Crystal & Symmetry & Method & Longest distance from Pb to its first shell of neighbours [Å] \\
\hline
BaPbNCl & Pmm2 & r2SCAN & 2.324 \\